Computed values

crystal; symmetry; case; method; remark; result
Ni₃Ti₃Ge₂Si (10-10); #189; 5.3 Å thick; PBEsol; -; average DOS within approximately ±0.2 eV of the Fermi level 1.282 states/eV per atom
Ni₃Sb; #221; -; HSE03; -; "average DOS within approximately ±0.2 eV of the Fermi level 0.615 states/eV per atom; mean magnitude of the group velocity on the Fermi surface 4.716 10⁵ m/s"
TiTaMo2; Cmcm; (001) surface, 6.7 Å film; WC; -; average DOS within approximately ±0.2 eV of the Fermi level 1.062 states/eV per atom
NbMo4; Fmmm; (010) surface, 9.0 Å film; PBEsol; -; average DOS within approximately ±0.2 eV of the Fermi level 0.859 states/eV per atom
In₂AgCa₃ (110); #123; 10.5 Å thick; vdW-DF3-opt2; doubtful; average DOS within approximately ±0.2 eV of the Fermi level 0.513 states/eV per atom
Al₂CoHf (001); #63; 16.5 Å thick; r2SCAN; -; average DOS within approximately ±0.2 eV of the Fermi level 0.381 states/eV per atom
Ru₆TaHf₅ (001); #71; 13.6 Å thick; r²SCAN+SOC; doubtful; average DOS within approximately ±0.2 eV of the Fermi level 0.488 states/eV per atom
AlCa₂Sr (110); #99; 10.9 Å thick; r2SCAN; -; average DOS within approximately ±0.2 eV of the Fermi level 0.839 states/eV per atom
NiRhBa₂ (11-20); #160; 8.5 Å thick; BEEF-vdW; -; "average DOS within approximately ±0.2 eV of the Fermi level 0.962 states/eV per atom; spin polarization near the Fermi level -1.74 %; largest single-site spin moment (m_max) 0.150 Bohr magnetons"
PdSrP (100); #109; 8.4 Å thick; LDA; -; average DOS within approximately ±0.2 eV of the Fermi level 0.625 states/eV per atom
RhTi₂Si₂ (100); #12; 8.6 Å thick; PBEsol; -; average DOS within approximately ±0.2 eV of the Fermi level 0.760 states/eV per atom
Ga₂Ni₂Ba (100); #139; 10.4 Å thick; PBEsol; -; average DOS within approximately ±0.2 eV of the Fermi level 0.675 states/eV per atom
Sn₂AuSb (11-20); #160; 6.2 Å thick; r²SCAN+rVV10; doubtful; average DOS within approximately ±0.2 eV of the Fermi level 0.395 states/eV per atom
AlRhRuSi (110); #216; 10.4 Å thick; PBEsol; -; average DOS within approximately ±0.2 eV of the Fermi level 0.366 states/eV per atom
RuN2; Pnnm; (100) surface, 10.2 Å film; HSEsol+SOC; -; average DOS within approximately ±0.2 eV of the Fermi level 0.292 states/eV per atom
Ru₅NbTi₄ (110); #123; 8.7 Å thick; BLYP; -; average DOS within approximately ±0.2 eV of the Fermi level 0.713 states/eV per atom
Mn2FeGa; Fm-3m; (110) surface, 8.2 Å film; HSE06; -; "average DOS within approximately ±0.2 eV of the Fermi level 0.298 states/eV per atom; spin polarization near the Fermi level -11.43 %; largest single-site spin moment (m_max) 3.957 Bohr magnetons"
Mg4Rh5Ge; P4/mmm; (110) surface, 4.3 Å film; BLYP; -; average DOS within approximately ±0.2 eV of the Fermi level 1.311 states/eV per atom
Zn₃Ni₂Hf₂ (100); #12; 12.3 Å thick; PBEsol; -; average DOS within approximately ±0.2 eV of the Fermi level 0.680 states/eV per atom
W₃NbS₈; #6; freestanding sheet, thickness of 2 layers; HSE06+D3(BJ); -; average DOS within approximately ±0.2 eV of the Fermi level 0.202 states/eV per atom
FeB-type ZrGe; -; -; PBEsol; -; average DOS within approximately ±0.2 eV of the Fermi level 0.240 states/eV per atom
LaRhGa3; I4mm; (100) surface, 8.6 Å film; r2SCAN; -; average DOS within approximately ±0.2 eV of the Fermi level 0.550 states/eV per atom
Cu₄Hf₃Si₂; #189; -; PBEsol; -; average DOS within approximately ±0.2 eV of the Fermi level 0.327 states/eV per atom
PdBaGe (001); #198; 10.1 Å thick; PBEsol; -; average DOS within approximately ±0.2 eV of the Fermi level 0.635 states/eV per atom
MoV₃ (110); #63; 4.9 Å thick; r2SCAN; -; average DOS within approximately ±0.2 eV of the Fermi level 1.015 states/eV per atom
MoNb₃CN₂; #71; -; HISS; -; average DOS within approximately ±0.2 eV of the Fermi level 0.289 states/eV per atom
Cu3Ge; Pm-3m; -; HISS; -; "average DOS within approximately ±0.2 eV of the Fermi level 0.230 states/eV per atom; mean magnitude of the group velocity on the Fermi surface 13.39 10⁵ m/s"
SnAu₃Sb₂ (100); #139; 8.0 Å thick; HISS; doubtful; average DOS within approximately ±0.2 eV of the Fermi level 0.336 states/eV per atom
ZnMoZrHf (110); #216; 4.7 Å thick; HSEsol+SOC; -; average DOS within approximately ±0.2 eV of the Fermi level 0.859 states/eV per atom
SmCu2Sn2; P4/nmm; -; HSE03; -; "average DOS within approximately ±0.2 eV of the Fermi level 0.514 states/eV per atom; spin polarization near the Fermi level 18.23 %; largest single-site spin moment (m_max) 5.848 Bohr magnetons"
CuRh₃; #166; -; BEEF-vdW; -; "average DOS within approximately ±0.2 eV of the Fermi level 1.193 states/eV per atom; mean magnitude of the group velocity on the Fermi surface 4.165 10⁵ m/s"
Co3Al4; R-3m; (0001) surface, 19.2 Å film; WC; -; average DOS within approximately ±0.2 eV of the Fermi level 0.686 states/eV per atom